## quartz (silicon dioxide) (space group P3_221), complex of S replacing O and Sn replacing Si
PBE0 results
binding energy Eb ((S_O–Sn_Si)[+] from S_O[+] + Sn_Si[0], positive = bound): 0.65 eV
binding energy Eb ((S_O–Sn_Si)[0] from S_O[0] + Sn_Si[0], positive = bound): 0.86 eV

## MgSi0.5Ge0.5As2 (space group I-42d), chemically disordered alloy
HSE06 results
calculated energy gap: 1.85 eV

## Ag2CrO2 (space group P-3m1), (0001) slab, O-terminated, with Cr beneath and, on the other side, Ag-terminated, with Ag beneath
r2SCAN results
mean surface excess energy per unit area: 0.87 J/m²
mean tensile surface stress averaged over in-plane directions: 1.2 N/m

## CuPt-ordered InGaP2 (space group R3m), self-trapped electron
r2SCAN results
remark: no self-trapped carrier was found
E_trap: 0.00 eV

## germanium(IV) nitride (space group I-43d), (310) slab, terminated by 2 Ge, with N beneath, from the bulk band edges
HSE06 results
IP: 6.71 eV

## Ag2CdSiO4 (space group I-4), (110) surface, ending in half a plane of AgCd over O
r2SCAN results
vertical relaxation of surface silver (negative towards the centre of the slab): -0.53 Å
vertical relaxation of surface cadmium (negative towards the centre of the slab): -0.86 Å

## BiI3-type iron(III) chloride, (10-17) slab, Cl-terminated, with Cl and Fe beneath, from the bulk band edges
HSE06 results
IP: 8.64 eV

## Fe2MnAl (space group I4mm), dilute Sn solute
r2SCAN results
remark: it replaces Al
solution energy at the solubility limit: 0.60 eV
change in volume on solute incorporation: 8.9 Å³ per solute atom

## wadeite (K2ZrSi3O9), Al replacing Si, in the growth that favours it most
r²SCAN with HSE06 band edges results
remark: further charges may be stable
formation energy in the 0 charge state with the Fermi level at the valence band maximum: 1.80 eV
formation energy in the -1 charge state with the Fermi level at the valence band maximum: 3.69 eV

## Bi2InSe4 (space group R-3m)
r²SCAN+rVV10 results
layer strain upon isolation from the bulk: -0.5 %
repeat distance per layer in the bulk: 12.97 Å
closest interlayer contact distance: 3.60 Å

## ZrCu2Zn (space group Fm-3m), (110) slab, ZrCu2Zn-terminated, with ZrCu2Zn beneath
r2SCAN results
vertical relaxation of surface zirconium (negative towards the centre of the slab): 0.11 Å
vertical relaxation of surface copper (negative towards the centre of the slab): -0.07 Å
vertical relaxation of surface zinc (negative towards the centre of the slab): -0.18 Å

## scheelite-type strontium molybdate(VI), Mo antisite on the Sr site, in the growth that favours it most
r²SCAN with HSE06 band edges results
ΔHf (EF = E_VBM + Eg/2): 2.18 eV

## 2H-molybdenum(IV) sulfide, complex of C replacing S and F replacing S
r2SCAN results
binding energy Eb ((C_S–F_S)[0] from C_S[0] + F_S[0], positive = bound): 0.82 eV
binding energy Eb ((C_S–F_S)[−] from C_S[−] + F_S[0], positive = bound): 0.96 eV

## Y0.75Ca0.25VO3 (space group Pnma), chemically disordered alloy
HSE06 results
remark: One of its two starts of the spins gave no result, and may have been far lower, so its energies are only upper limits
calculated energy gap: 1.64 eV

## Co21Ga0.5Ti1.5B6 (space group Fm-3m), chemically disordered alloy
r2SCAN results
mean magnitude of ms(Co) inside atomic spheres: 1.38 μ_B
mean magnitude of ms(Ti) inside atomic spheres: 0.40 μ_B
mean magnitude of ms(B) inside atomic spheres: 0.09 μ_B

## Cu2CdSnSeS3 (space group Cm), (010) slab, CuS-terminated, with CdSnSeS beneath
r2SCAN results
mean of the two principal surface stresses (tension positive): 0.0 N/m

## YHf2N3 (space group P-3m1), (0001) slab, terminated by a half-occupied layer of Y, with N beneath
r2SCAN results
vertical relaxation of surface yttrium (negative towards the centre of the slab): -0.14 Å

## AgZn2GaO4 (space group I-42m), Zn antisite on the Ga site, in equilibrium with the phases into which the crystal would decompose
r²SCAN with HSE06 band edges results
formation energy in the +1 charge state with the Fermi level at the valence band maximum: 0.96 eV
formation energy in the 0 charge state with the Fermi level at the valence band maximum: 0.82 eV
formation energy in the -1 charge state with the Fermi level at the valence band maximum: 1.88 eV

## potassium strontium hexanitrocuprate(II) (space group Fmmm), (010) slab, terminated by 2 O, with SrCuN4O4 beneath, from the bulk band edges
r2SCAN results
IP: 5.41 eV

## SnO2, La migration by the vacancy mechanism, rutile, on Sn's site, paired with a vacancy of Sn, charge -5
RPA+ on HSE06's orbitals results
remark: The guest and the vacancy have formal charges of one sign, so they may repel, and be kept together only by the definition; this method missed its lab check
diffusion barrier along [0 0 1]: 3.62 eV

## gadolinium orthosilicate (space group C2/c), (20-1) slab, O-terminated, with O beneath, from the bulk band edges
HSE06 results
EA: 0.95 eV

## SrLaMgTaO6 (space group Pc), Li on Sr's site
r²SCAN with HSE06 band edges results
zero-phonon line for electron capture in charge state 0: 4.70 eV
reorganization energy for electron capture by the q = 0 defect: 1.26 eV
average phonon energy ⟨ħω⟩ for electron trapping at a defect of charge 0: 49 meV
lower-bound estimate of the Huang–Rhys parameter S for electron trapping in charge state 0: 25.8
classical activation energy for non-radiative electron capture by a centre of charge 0: 2.36 eV
Eem (radiative e⁻ capture, initial charge 0): 3.44 eV

## β-tungsten silicide, (10-10) slab, W-terminated, with 2 Si beneath, from the bulk band edges
HSE06 results
IP: 4.05 eV

## Cu2HgSiSe2S2 (space group Fmm2), N on Se's site
HSE06 results
remark: further charges may be stable
trap level Et − Ev (−/0): 0.46 eV
trap depth Ec − Et (−/0): 0.85 eV

## NbVP (space group Pnma), Al at infinite dilution
r2SCAN results
remark: it replaces P; with a chemical potential of -2.75 eV for the replaced atom
impurity solution energy relative to its pure element: -0.71 eV

## CaNbO4 (space group P-1), (001) slab, terminated by 2 O, with Ca beneath
r2SCAN results
surface energy γ: 1.04 J/m²

## α-gallium(III) nitride, complex of Zn replacing Ga and interstitial Li
r2SCAN results
binding energy Eb ((Zn_Ga–Li_i)[0] from Zn_Ga[−] + Li_i[+], positive = bound): 0.74 eV

## SrZnAsF (space group P4/nmm), Li replacing Sr
DD-RSH-CAM results
trap level Et − Ev (−/0): 0.04 eV
trap depth Ec − Et (−/0): 1.92 eV

## CaZnO2 (space group Pna2_1), (010) slab, O-terminated, with CaZn, O, O and CaZnO beneath, from the bulk band edges
r2SCAN results
EA: 2.21 eV

## MnAlF5 (space group Cmcm), neutral Mn vacancy, Mn-rich
r²SCAN+U results
ΔM_net: 3 μ_B

## TiPdSi (space group Pnma), (100) slab, Ti-terminated, with Pd beneath
r2SCAN results
surface energy γ: 2.39 J/m²

## Ag2InBS4 (space group I-4), (110) surface, ending in AgBS2 over S, from the bulk band edges
HSE06 results
EA: 4.30 eV